First-principles data

## ordered CdSe0.25Te0.75 (#6)
hybrid DFT (HSE06) results
calculated Eg (direct): 1.327 eV